Calculated properties

slab model of the monoclinic HfO₂ (010) surface (P21/c, free-standing, 4 cation layers), without adsorbed species; HSE06 on r²SCAN+rVV10 geometries (remark: not checked against measurements; it may have no barrier to the lower form; only metastable); surface energy (mean of both faces) 2.03 J m⁻²; total energy relative to the bulk m-phase (P21/c) 833.8 meV per cation; absolute vacuum-level difference between the two surfaces 0.01 eV
a free-standing (001) film of 4 cation layers cut from polar orthorhombic (Pca21) ZrO2, polar axis c, with 1 × (OH⁻ added on the positive face and H⁺ added on the negative face) per 27 Å² cell; HSE06 on r²SCAN+rVV10 geometries (remark: not checked against measurements); surface energy (mean of both faces, relative to the crystal and free H2O at 0 K) 1.16 J m⁻²; ΔE vs. bulk m-phase (P21/c) and free H₂O at 0 K 544.3 meV per cation; bulk energy of the parent phase with respect to monoclinic P21/c bulk 62.7 meV per cation